Calculated properties

Q: What does hybrid DFT (HSE06) give for CdHg6SeTe4S2 (Cm)?
A: The mixing energy relative to CdHg6SeTe6 and CdHg6SeS6 in the Imm2 structure is 12.88 meV per atom.

Task: estimate the r²SCAN+D3(BJ)-ATM+SOC result for CdHg6SeTe2S4 (Cm) (remark: doubtful: it includes the strain energy of another functional's geometry).
Answer: mixing energy relative to CdHg6SeTe6 and CdHg6SeS6 in the Imm2 structure 11.87 meV per atom